Calculated properties

Task: estimate the PET-MAD-S 1.6 (machine-learned potential) result for HfTi$_{5}$C$_{3}$N$_{3}$ (Cm) (+2.4% biaxial strain in the (100) plane).
Answer: strain energy 20.72 meV atom⁻¹ and average in-plane normal stress (+ tensile, − compressive) 12.73 GPa

Q: What does rigid-ion Morse (force field) give for CaZnO$_{2}$ (P$\bar{4}$m2) (-0.75% biaxial strain in the (001) plane) (remark: doubtful: it relaxed to a cell whose proportions differ from the given one's by over 8%)?
A: The strain energy is 1.231 meV atom⁻¹ and the average in-plane normal stress (+ tensile, − compressive) is -2.019 GPa.

Q: What does MACE-MPA-0 (machine-learned potential) give for Ti$_{3}$Nb$_{2}$C$_{2}$N$_{3}$ (R3m) (+1.5% biaxial strain in the (0001) plane)?
A: The strain energy is 6.744 meV atom⁻¹ and the average in-plane normal stress (+ tensile, − compressive) is 6.832 GPa.

Task: estimate the PET-OMat-S (machine-learned potential) result for La3Sc3Tl2C2 (P-4m2) (+3% biaxial strain in the (001) plane).
Answer: strain energy 15.03 meV atom⁻¹ and average in-plane normal stress (+ tensile, − compressive) 3.253 GPa

Task: estimate the MACE-MPA-0 (machine-learned potential) result for Pd$_{2}$Ni$_{2}$GeSi$_{3}$ (Pm) (-1.5% biaxial strain in the (001) plane, other dimensions held).
Answer: strain energy 6.724 meV atom⁻¹ and average in-plane normal stress (+ tensile, − compressive) -5.508 GPa

Task: estimate the DFT (PBEsol) result for Co$_{2}$Al$_{5}$ (P6$_{3}$/mmc) (+2.4% biaxial strain in the (0001) plane, other dimensions held) (remark: doubtful).
Answer: strain energy 15.09 meV atom⁻¹

Q: What does DFT (PBEsol) give for Sn$_{4}$GeSi$_{7}$ (Pm) (-1% biaxial strain in the (001) plane)?
A: The strain energy is 2.592 meV atom⁻¹ and the average in-plane normal stress (+ tensile, − compressive) is -1.643 GPa.

Task: estimate the PET-OMAD-S (machine-learned potential) result for BaSrTi2O6 (Pm) (+0.75% uniaxial strain along [010]) (remark: doubtful: the cells may differ in a second way, such as a distortion that only some of them made, so their differences needn't come from the stated change).
Answer: strain energy 0.642 meV atom⁻¹ and applied uniaxial stress (σ > 0 for tension) 1.857 GPa

Task: estimate the SevenNet-l3i5 (machine-learned potential) result for MgZn$_{2}$O$_{3}$ (I$\bar{4}$m2) (+2.4% biaxial strain in the (001) plane, other dimensions held).
Answer: strain energy 11.24 meV atom⁻¹ and average in-plane normal stress (+ tensile, − compressive) 5.782 GPa

Task: estimate the DFT (PBEsol) result for BaAl$_{2}$B$_{2}$O$_{7}$ (R32) (+3% biaxial strain in the (0001) plane).
Answer: strain energy 14.08 meV atom⁻¹ and average in-plane normal stress (+ tensile, − compressive) 5.378 GPa

Task: estimate the PET-OMAD-S+D3(BJ) (machine-learned potential) result for WMoS$_{3}$Se (P3m1) (+1.6% biaxial strain in the (0001) plane).
Answer: strain energy 7.905 meV atom⁻¹ and average in-plane normal stress (+ tensile, − compressive) 4.513 GPa

Q: What does PET-MAD-S 1.6 (machine-learned potential) give for Ga$_{3}$Al$_{3}$NAs$_{5}$ (Pm) (-2.4% uniaxial strain along [001])?
A: The strain energy is 4.980 meV atom⁻¹ and the applied uniaxial stress (σ > 0 for tension) is -3.252 GPa.

Q: What does MACE-MPA-0 (machine-learned potential) give for CoNiGeSi (Pmc21) (-3% uniaxial strain along [100])?
A: The strain energy is 2.523 meV atom⁻¹ and the applied uniaxial stress (σ > 0 for tension) is -2.116 GPa.

Task: estimate the EAM (force field) result for B2 AlNi (Pm-3m) (+3% biaxial strain in the (111) plane).
Answer: strain energy 21.18 meV atom⁻¹ and average in-plane normal stress (+ tensile, − compressive) 9.423 GPa

Q: What does PET-MAD-S 1.6+D3(BJ) (machine-learned potential) give for SnZrO$_{3}$ (R3m) (+1% biaxial strain in the (0001) plane)?
A: The strain energy is 2.363 meV atom⁻¹ and the average in-plane normal stress (+ tensile, − compressive) is 2.602 GPa.

Task: estimate the MACE-MPA-0 (machine-learned potential) result for Ni$_{6}$AuCu$_{2}$Sn$_{3}$ (Immm) (+2% biaxial strain in the (100) plane).
Answer: strain energy 6.894 meV atom⁻¹ and average in-plane normal stress (+ tensile, − compressive) 3.795 GPa

Q: What does DFT-LDA give for Hg$_{5}$Se$_{2}$Te$_{3}$ (C2) (+1.5% biaxial strain in the (001) plane)?
A: The strain energy is 1.941 meV atom⁻¹ and the average in-plane normal stress (+ tensile, − compressive) is 0.725 GPa.

Task: estimate the rigid-ion Morse (force field) result for rhombohedral BTO (-1.2% uniaxial strain along [1-100]) (remark: doubtful).
Answer: strain energy 1.419 meV atom⁻¹ and applied uniaxial stress (σ > 0 for tension) -2.899 GPa

Q: What does PET-OMAD-S (machine-learned potential) give for Nb$_{4}$AlC$_{3}$ MAX phase (-1.5% biaxial strain in the (11-20) plane)?
A: The strain energy is 6.908 meV atom⁻¹ and the average in-plane normal stress (+ tensile, − compressive) is -5.949 GPa.

Q: What does MACE-MPA-0 (machine-learned potential) give for Ga$_{2}$PAs (Pmc2$_{1}$) (+3.6% uniaxial strain along [010], other dimensions held)?
A: The strain energy is 11.02 meV atom⁻¹ and the applied uniaxial stress (σ > 0 for tension) is 4.241 GPa.

Task: estimate the SevenNet-l3i5+D3(BJ) (machine-learned potential) result for beta-gallium selenide (+2% biaxial strain in the (0001) plane).
Answer: strain energy 6.414 meV atom⁻¹ and average in-plane normal stress (+ tensile, − compressive) 1.998 GPa

Q: What does SCAN give for magnesium silicon nitride (MgSiN$_{2}$) (R3m) (+3% biaxial strain in the (0001) plane)?
A: The strain energy is 23.59 meV atom⁻¹ and the average in-plane normal stress (+ tensile, − compressive) is 11.12 GPa.

Task: estimate the DFT-LDA result for Ge2STe (Cm) (-2.25% biaxial strain in the (100) plane, other dimensions held).
Answer: strain energy 10.83 meV atom⁻¹ and average in-plane normal stress (+ tensile, − compressive) -3.525 GPa

Task: estimate the r2SCAN meta-GGA result for TaWC$_{2}$ (P4/mmm) (+3.6% biaxial strain in the (100) plane) (remark: doubtful).
Answer: strain energy 54.42 meV atom⁻¹

Task: estimate the DFT (PBEsol) result for Sc4AlInN6 (C2/m) (-1% uniaxial strain along [010]).
Answer: strain energy 1.341 meV atom⁻¹ and applied uniaxial stress (σ > 0 for tension) -3.726 GPa

Q: What does DFT (PBE) give for MgZn$_{3}$O$_{4}$ (P3m1) (-0.5% biaxial strain in the (0001) plane)?
A: The strain energy is 0.441 meV atom⁻¹ and the average in-plane normal stress (+ tensile, − compressive) is -1.031 GPa.

Task: estimate the PBE+D3(BJ) result for orthorhombic calcium hydride (-1.6% biaxial strain in the (010) plane).
Answer: strain energy 1.926 meV atom⁻¹ and average in-plane normal stress (+ tensile, − compressive) -1.710 GPa

Q: What does PET-OMat-S (machine-learned potential) give for SiGe (Cm) (-3% uniaxial strain along [100])?
A: The strain energy is 8.217 meV atom⁻¹ and the applied uniaxial stress (σ > 0 for tension) is -3.973 GPa.

Q: What does MEAM (force field) give for Fe7Co (P2/m) (+1.6% biaxial strain in the (100) plane, other dimensions held)?
A: The strain energy is 8.007 meV atom⁻¹ and the average in-plane normal stress (+ tensile, − compressive) is 6.587 GPa.

Q: What does PET-MAD-S 1.6 (machine-learned potential) give for WMn$_{2}$Sn (Fm$\bar{3}$m) (+3.6% biaxial strain in the (001) plane, other dimensions held)?
A: The strain energy is 53.71 meV atom⁻¹ and the average in-plane normal stress (+ tensile, − compressive) is 16.35 GPa.

Q: What does DFT (PBEsol) give for AlF3 (Pm-3m) (+3% uniaxial strain along [001], other dimensions held)?
A: The strain energy is 8.450 meV atom⁻¹ and the applied uniaxial stress (σ > 0 for tension) is 8.191 GPa.

Task: estimate the EAM (force field) result for NiAl$_{6}$ (R$\bar{3}$m) (-2.4% biaxial strain in the (0001) plane).
Answer: strain energy 8.883 meV atom⁻¹ and average in-plane normal stress (+ tensile, − compressive) -4.292 GPa